Al2Os (space group P6_422) was studied in GGA-PBE, where its formation enthalpy equals -0.53 eV atom⁻¹.
Within r2SCAN0, RbCsTeF6 (space group P3) is found to have a formation enthalpy of -2.66 eV atom⁻¹.
TaBa2O3N (space group I4mm) was studied in r2SCAN+rVV10, where its formation enthalpy equals -2.74 eV atom⁻¹.
Within r2SCAN+rVV10, TlCl2 (space group I4_1/a) is found to have a formation enthalpy of -1.04 eV atom⁻¹.
Au2Co3Fe11 (space group Pm-3m) was studied in r²SCAN, where its formation enthalpy equals 0.03 eV atom⁻¹.
Al8CoTi3 (space group C2/m) was studied in GGA-PBE, where its formation enthalpy equals -0.42 eV atom⁻¹.
VScCl2F4 (space group P1) was studied in r2SCANh, where its formation enthalpy equals -3.23 eV atom⁻¹.
Within r²SCAN, Mn2Mg2KAs3 (space group P4mm) is found to have a formation enthalpy of -0.66 eV atom⁻¹.